The band of the Ge-H stretch of GeH bonded to Si (one mode per cell) at the reacting site after the step GeH3* → GeH* + H2(g) (at two bonded surface atoms (Si-GeH3 and Si-H)) on otherwise hydrogen-covered silicon (110) face (simulation cell of 1.3 nm²) was studied in rev-vdW-DF2 (remark: the product may have lower forms), where its harm. freq. equals 1855 1/cm.

The band of the scissor of NH2 bonded to two Si (one mode per cell) at the reacting site after the step N-H* + MoCl5 → N-MoCl4* + HCl on β-Si3N4(0001) (NH2: 6.0 nm⁻², NH: 6.0 nm⁻²) (simulation cell of 1.5 nm²) was studied in PBEsol (remark: such values missed their lab check in r2SCAN+rVV10; the product may have lower forms), where its harm. freq. equals 1534 1/cm.

Within PBEsol, the band of the bend of CH bonded to two C (mixed with the bend of OH bonded to two Al and Hf; the 5th highest in wavenumber of 7 such; one mode per cell) at the reacting site after the step O-H* + Hf(MeCp)2Me(OMe) → O-Hf(MeCp)2(OMe)* + CH4 on hydroxylated α-Al2O3(0001), with 15.3 bridging OH per nm² (1.4 nm² cell) (remark: such values missed their lab check in r2SCAN+rVV10; the product may have lower forms) is found to have a harm. freq. of 860 1/cm.

The band of the bend of OH bonded to Si (mixed with the Si-O stretch of OH bonded to Si; motion of the slab's own bonds; one mode per cell) at the reacting site after the step O-H* + (O)2HfCl2* → (O)3HfCl* + HCl (earlier: HfCl4 binds at O-H and loses Cl as HCl, then the grafted group loses Cl as HCl to another O-H) on a-SiO2 with 4.1 surface OH sites per nm² (simulation cell of 1.5 nm²) was studied in r2SCAN+rVV10 (remark: such values missed their lab check in r2SCAN+rVV10; one small patch, and a learned potential made the glass; the product may have lower forms; less sure, as it couples to atoms that were held), where its harm. freq. equals 851 1/cm.

Within r2SCAN+rVV10, the band of the antisymmetric deformation of CH3 bonded to Si (6 modes per cell) at the reacting site after the step SiMe3(NMe2) → SiMe3* + NMe2* on adsorbate-free (-111) face of monoclinic-phase HfO2 (simulation cell of 1.3 nm²) (remark: such values missed their lab check in r2SCAN+rVV10; the product may have lower forms) is found to have an intensity-weighted band centre (harmonic) of 1439 1/cm and a harmonic wavenumber with deuterium substituted for hydrogen of 1038 1/cm.

Within ωB97X-D3(BJ), gaseous TeCl3⁺ (singlet, cation of: tellurium trichloride) is found to have a mode 1 harmonic frequency (6 modes sorted low to high) of 142 1/cm, a mode 2 harmonic frequency (6 modes sorted low to high) of 142 1/cm, a mode 3 harmonic frequency (6 modes sorted low to high) of 173 1/cm, a mode 4 harmonic frequency (6 modes sorted low to high) of 438 1/cm, a mode 5 harmonic frequency (6 modes sorted low to high) of 438 1/cm and a mode 6 harmonic frequency (6 modes sorted low to high) of 450 1/cm.